Simulation summary

| compound | symmetry | case | functional | E_f [eV per atom] |
|---|---|---|---|---|
| IrPd3Pt4P | Cmcm, no. 63 | - | PBEsol | -0.2 |
| SnP (tin monophosphide) | P-3m1, no. 164 | spin-paired calculation | r²SCAN | 0.0 |
| BaAg3Sb2 | P-3m1, no. 164 | - | r²SCAN | -0.4 |
| Pa2PbC | P6_3/mmc, no. 194 | - | r²SCAN | -0.4 |
| TaOs | Cmmm, no. 65 | - | r²SCAN | -0.3 |
| CsVO3 (caesium metavanadate) | Pbcm, no. 57 | - | r²SCAN | -2.6 |
| delafossite copper(I) gallium oxide | - | - | r²SCAN | -1.5 |
| LiBeSnF7 | P2_1/c, no. 14 | - | r2SCAN+rVV10 | -3.0 |